We ran r2SCAN meta-GGA on the (001) surface of MgPd2Sn2 in Pmmn, No. 59 (remark: on the MgSn side of (001), nearest to Mg) and found that its r2SCAN activation energy for CO2 dissociation from the gas phase is 0.68 eV, its dissociation barrier of adsorbed CO2 (r2SCAN) is 1.69 eV, its energy of the CO2 dissociation transition state with the r2SCAN functional is 0.68 eV and its dissociative chemisorption energy of CO2 with fragments on neighbouring sites at the r²SCAN level is 0.32 eV. When the (001) surface of KPdSn3 in I4mm is calculated with r2SCAN meta-GGA (remark: on the first side of (001), C next to K and Pd, O to K, Pd and Sn), the r2SCAN activation energy for CO2 dissociation from the gas phase is 0.917 eV, the dissociation barrier of adsorbed CO2 (r2SCAN) is 1.50 eV and the energy of the CO2 dissociation transition state with the r2SCAN functional is 0.92 eV. We ran r2SCAN meta-GGA on the (121) surface of PtS in P42/m (remark: on (121), C next to Pt, O to S) and found that its r2SCAN activation energy for CO2 dissociation from the gas phase is 1.133 eV, its dissociation barrier of adsorbed CO2 (r2SCAN) is 1.54 eV and its energy of the CO2 dissociation transition state with the r2SCAN functional is 1.13 eV. When the (100) surface of Ho2MgGe2 in P4/mbm is calculated with r2SCAN meta-GGA (remark: on (100)), the r2SCAN activation energy for CO2 dissociation from the gas phase is 0.00 eV. We ran r2SCAN meta-GGA on the (100) surface of MgCdGe2As4 in I-4, No. 82 (remark: on (100), C next to Cd, O to Cd and Ge) and found that its r2SCAN activation energy for CO2 dissociation from the gas phase is 0.728 eV, its dissociative chemisorption energy of CO2 with fragments on neighbouring sites at the r²SCAN level is 0.36 eV and its energy of the CO2 dissociation transition state with the r2SCAN functional is 0.73 eV. When the (110) surface of GdHg in Pm-3m, No. 221 is calculated with r2SCAN meta-GGA (remark: on (110), with the saddle 1.04 eV below the gas), the r2SCAN activation energy for CO2 dissociation from the gas phase is 0.00 eV.